Computed values

NiSi (#62), Cl_i, most stable site, Cl takes a site of Si and pushes that atom out, Cl next to 6 Ni and 3 Si, one Si atom moved from its own site to a site of Ni, host Ni displaced off the lattice sites / r2SCAN meta-GGA / nearest Cl–Ni separation 2.34 Å / nearest Cl–Si separation 2.64 Å / off-centre distance of chlorine from the closest ideal silicon site (vacated) 0.07 Å
symmetric Σ5 [001] tilt grain boundary on the (310) plane of CsCl-type NiAl containing Cl in place of Ni, areal solute density 3.86 atoms/nm² / r2SCAN meta-GGA (remark: the solute changed the boundary's structure) / shortest Cl-Ni contact 2.20 Å / shortest Cl-Al contact 2.54 Å / normal expansion relative to the clean grain boundary 0.29 Å